PBE predicts that LiRuIn2 (Fm-3m, cubic) (ε_biax = +4.5% in the (110) plane, all other strains zero) has a wavenumber of the lowest-lying optical phonon at the Brillouin zone centre (negative if imaginary) of 85.87 cm-1. MACE-MPA-0 (machine-learned potential) gives LaP3O8 (Cm, monoclinic) a volume of 13.4 Å3/atom.